| crystal | symmetry | system | theory | remark | interaction energy of the pair (negative for attraction) [eV] |
|---|---|---|---|---|---|
| Zr6NiSi5 | P-1 | far pair | DFT-HSE06 | doubtful: it includes the strain energy of another functional's geometry | 0.170 |
| monoclinic SnAl7Ag8 | Cm, monoclinic | well-separated dopants | PET-OMAD-S (machine-learned potential) | - | -0.197 |
| triclinic Zn2Tl12Ba7S14 | P1, triclinic | well-separated dopants | rVV10 | - | -0.629 |
| triclinic Al2Ga6P2SiSb5 | P1, triclinic | closely spaced impurity pair | DFT-HSE06 | doubtful: it includes the strain energy of another functional's geometry | 0.122 |
| Pd3Nb6S16Br2 | Cm | close pair | optB88-vdW | doubtful: it includes the strain energy of another functional's geometry | -0.263 |
| rhombohedral Zn2Pd4Pt2TaSc7 | R3m, rhombohedral | well-separated dopants | r²SCAN+D3(BJ) | doubtful: the cells may differ in a second way, such as a distortion that only some of them made, so their differences needn't come from the stated change | -0.466 |
| tetragonal CuZn7Zr8 | I4/mmm, tetragonal | closely spaced impurity pair | DFT-PBEsol | doubtful | 0.005 |
| monoclinic Nb2Ti8C7N | Pm, monoclinic | middle pair | GFN1-xTB (tight binding) | - | 0.035 |
| orthorhombic TlAl11Mn6 | Amm2, orthorhombic | middle pair | HSE03 | not the ground state; doubtful: it includes the strain energy of another functional's geometry | -0.247 |
| monoclinic Nb2Ta8C7S | Cc, monoclinic | well-separated dopants | DFT-HSE06 | doubtful: it includes the strain energy of another functional's geometry | -0.378 |
| triclinic GaAl11Cu6Ir6 | P1, triclinic | closely spaced impurity pair | PET-MAD-S 1.6 (machine-learned potential) | doubtful: the cells may differ in a second way, such as a distortion that only some of them made, so their differences needn't come from the stated change | -0.229 |
| triclinic RuY7O12 | P1, triclinic | middle pair | DFT-r2SCAN | doubtful: the cells may differ in a second way, such as a distortion that only some of them made, so their differences needn't come from the stated change | -0.121 |
| triclinic WHf11O3 | P1, triclinic | closely spaced impurity pair | DFT-r2SCAN | doubtful: it includes the strain energy of another functional's geometry | -0.626 |
| Rh6Bi3Te8Se | P1 | far pair | DFT-r2SCAN | - | -0.015 |
| tetragonal Ni7SiAl8 | I4/mmm, tetragonal | closely spaced impurity pair | PET-OMAD-S (machine-learned potential) | - | 0.036 |
| orthorhombic W15Li | Cmmm, orthorhombic | middle pair | GFN1-xTB (tight binding) | doubtful: it includes the strain energy of another functional's geometry | 0.622 |
| monoclinic Li8PbNa7S8 | C2/m, monoclinic | closely spaced impurity pair | PBEsol0 | doubtful: it includes the strain energy of another functional's geometry | -1.097 |
| triclinic Al7Ga6Sr2Si | P1, triclinic | well-separated dopants | r²SCAN+SOC | doubtful: it includes the strain energy of another functional's geometry | -0.021 |
| Li4Mn2Br7Cl | Imm2 | middle pair | PET-OMat-S (machine-learned potential) | - | -0.016 |
| TiZrHf3Se9Cl | - | two-dimensional crystal, middle pair | TM | doubtful: it includes the strain energy of another functional's geometry | 0.287 |
| Na3Sr3La3O2F16 | P1 | middle pair | PET-OMat-S (machine-learned potential) | - | 0.192 |
| LuIn8As9 | Cm | close pair | rev-vdW-DF2 | doubtful: it includes the strain energy of another functional's geometry | -0.032 |
| rhombohedral Ir4SeO7 | R-3, rhombohedral | closely spaced impurity pair | DFT-r2SCAN | doubtful | -1.417 |
| cubic Fe8ReCo7 | Fd-3m, cubic | well-separated dopants | r²SCAN+rVV10 | doubtful: it includes the strain energy of another functional's geometry | 0.189 |